First-principles data

1. hydroxylated anatase TiO2(001), with 4.7 terminal OH per nm², C atom (bonded to 3 H and C) of intact adsorbed BuPO3H2, coverage 0.78 per nm²: PBEsol ΔSCF on r2SCAN+rVV10 geometries (remark: not checked against measurements; the real surface's full reconstruction is left out) core-level C 1s binding-energy shift (relative to C bonded to 3 H and C in gaseous BuPO3H2) -0.40 eV
2. In-Ga-O in the amorphous phase (In:Ga at. ratio 1:2), In atom (neighbours O at 2.06, 2.13, 2.17, 2.22 and 2.24 Å; H at 2.27 Å; nearest metal Ga at 3.18 Å; 2.27 Å from the defect) at an O vacancy holding one H (charge 0; as H on metal; the missing O was bonded to 3 Ga; nearest metals Ga at 1.6 Å, Ga at 1.9 Å, Ga at 2.3 Å, In at 3.3 Å and In at 3.7 Å): HSE06 on r2SCAN geometries (remark: a learned potential made the glass; it may ionize in a larger cell; this form is never the stable one in HSE06) s-projected atomic spin population (PAW sphere) 0.007 electrons, p-projected spin density integrated over the atomic PAW sphere 0.008 electrons, atomic d spin population ρ_d within the PAW radius 0.004 electrons
3. NbC (niobium carbide) in Fm-3m, Mg in solid solution, chemical-potential range limited by precipitation of the pure elements or by vacancies forming spontaneously, without other compounds as competing phases: DFT-r2SCAN (remark: this method missed its lab check; this route is in doubt) Nb-rich equilibrium activation enthalpy of diffusion via V_Nb, with its most stable site as the zero of energy 8.15 eV, activation energy for Nb-vacancy-mediated diffusion at equilibrium under C-rich conditions, referenced to the most stable site 8.08 eV
4. Ga-Zn-O in the amorphous phase (Ga:Zn at. ratio 2:1), Ga atom (bonded to 4 O at 1.82 to 1.91 Å) (the higher in coupling of 2 such), quenched sample no. 8, free of defects: DFT-r2SCAN (remark: such values missed their lab check; a learned potential made the glass) C_Q (e²qQ/h) of ⁷¹Ga 18.6 MHz, quadrupolar asymmetry 0.38
5. wurtzite aluminum nitride, zirconium replacing aluminum complexed with an aluminum vacancy defect, charge 0, spin 1, about Cs symmetry, nucleus: N with 3 Al at 1.87 to 1.89 Å, with the most spin, mean of 2 alike: DD-PBE0 on HSE06 geometries ¹⁴N Fermi contact hyperfine constant 14.0 MHz, axial part b of the ¹⁴N hyperfine interaction (A∥ = a_iso + 2b) 18.9 MHz, quadrupolar coupling constant C_Q for nitrogen-14 5.59 MHz, integrated spin magnetization in the atom's Voronoi volume 0.841 electrons
6. Si2N2O in Cmc21, C on N's site next to P on Si's site, charge +1, spin 1/2, about C1 symmetry, nucleus: Si with 1 O at 1.69 Å and 3 N at 1.71 Å, 4.29 Å from the atom with the most spin: DFT-HSE06 integrated spin magnetization in the atom's Voronoi volume 0.002 electrons, p-projected spin magnetization within the atom's PAW sphere 0.001 electrons, N_d↑ − N_d↓ in the atom's PAW sphere 0.001 electrons
7. glassy HfOF2, reaction Hf(acac)* + 3 F* → Hf vacancy + HfF3(acac)(g) at a top Hf atom (originally bonded to 6 F), 1.39 nm² surface cell: RPBE//r2SCAN+rVV10 (remark: not checked against measurements; one site of one small amorphous model) energy change on desorption of the etch product 0.73 eV
8. amorphous In-Ga oxide (In:Ga = 1:5), Ga atom (bonded to 4 O; 2.66 Å from the defect) at an O vacancy (charge +2; the missing O was bonded to 1 In and 2 Ga; nearest metals In at 1.9 Å, Ga at 2.0 Å, Ga at 2.6 Å, Ga at 2.7 Å and In at 3.3 Å): DFT-r2SCAN (remark: not checked against measurements; a learned potential made the glass; includes a lasting rearrangement of the glass; without the cell's charged background, about 0.2 eV higher per unit of positive charge; with the core hole its sign may differ) ΔE_B(Ga 1s, initial state) with respect to the pristine-film Ga average 0.40 eV, Ga 1s binding energy shift without final-state effects, relative to the same atom in the absence of the defect 0.22 eV
9. O-vacancy defect in a-In-Ga-Zn-O of metal composition In:Ga:Zn = 1:1:2 (atomic), averaged across sites: HSE06 + transition-state theory with r2SCAN prefactors (remark: a learned potential made the glass; not checked against measurements; leaves out hops that are too fast for the theory, which lowers the mean) log₁₀ Γ_v (Γ_v in s⁻¹), minimum-barrier vacancy hop, charge +2, T = 400 °C 8.0
10. wurtzite-phase Al0.75Y0.25N (0001) layer between two grounded Zr-terminated ZrB2 (0001) contacts, 8 cation layers thick, ordered alloy with zigzag minority-cation chains, AlB2-type ZrB2 strained to match the film, abrupt interfaces, single domain: RPBE on r2SCAN+rVV10 geometries (remark: not checked against measurements; the electrode is strained by up to 5.6%; carriers spilled into the film in r2SCAN+rVV10, so barriers and fields reflect a pinned band edge, not the interface) internal electric field along the film normal (positive along the polarization) 11.1 MV/cm
11. splitting of adsorbed SiI3CH3 into adsorbed SiI2CH3 and one iodine adatom on the silicon-terminated (210) face of HfSi (axis lengths b < c < a): harmonic transition-state theory on rev-vdW-DF2 (remark: this method missed its lab check on barriers; it probably has a faster way to split; no saddle was found on the path) log10 k_b (s⁻¹ per site, unit coverages) at 300 °C 4.8, reactive sticking coefficient at 300 °C (log10) 0.0
12. 4H-SiC in P63mc, B on Si's site next to Sc on Si's site, in its lowest form at each charge: DD-r2SCAN (remark: the pair may not be bound; not checked against measurements) charge-state transition level (−2/−1) referenced to the VBM 1.67 eV, ∂(ε(-1/-2) − E_VBM)/∂P 9 meV/GPa, d[E_C − ε(-1/-2)]/dP -6 meV/GPa
13. alpha-Al2O3 in R-3c, Zr on Al's site next to Zr on Al's site, in its lowest form at each charge: DD-r2SCAN (remark: the supercell may bias an open shell's anisotropy; not checked against measurements) sensitivity of the defect formation energy to biaxial tensile strain in the (001) plane, charge state +1, electron chemical potential at the VBM -634 meV/%, strain derivative of the defect formation energy under uniaxial tension along [100], charge state +1, Fermi level at the VBM -224 meV/%
14. SnAu in P63/mmc, structure type NiAs, shear plane (10-10), shear direction [-12-10], other σ_ij = 0: DFT-r2SCAN shear stress (true) at 1.4% applied shear strain 0.24 GPa, shear stress (true) at 3.5% applied shear strain 0.56 GPa, shear stress (true) at 7% applied shear strain 0.97 GPa, shear stress (true) at 10.5% applied shear strain 1.49 GPa, shear stress (true) at 14% applied shear strain 2.03 GPa, shear stress (true) at 17.5% applied shear strain 2.50 GPa
15. beta-Si3N4 (0001) (clean surface), surface Si atom (bonded to 4 N; 0.2 Å below the adsorbate-free surface's top heavy atom) beside reacted SF6 (split into F2S (on N) and 4 × F (on Si)), adsorbed at an areal density of 0.67/nm²: r2SCAN+rVV10 (remark: the surface is metastable, as it has a lower form; other products may be lower) minimum Si–N bond length 1.70 angstrom, max. Si-N bond distance 1.74 angstrom
16. interstitial F in the subsurface of Si-terminated tetragonal WSi2(112), weakest-bound F at 9.7 atoms/nm² (8/cell), most stable subsurface site at depth ≤ 2.15 Å, others still adsorbed: rev-vdW-DF2 (remark: a host atom moved far off its site; metastable, as a structure with a displaced host atom lies lower) lowest of the three F normal-mode frequencies in a rigid host 239 cm-1, intermediate frequency among the three frozen-host vibrational modes of the fluorine atom 261 cm-1, highest of the three vibrational frequencies of F (host atoms fixed) 482 cm-1